1. Ir7Li6Te14 (P-3m1): r²SCAN+D4 modulus of elasticity in shear 39 GPa, Young's modulus (Y) 95 GPa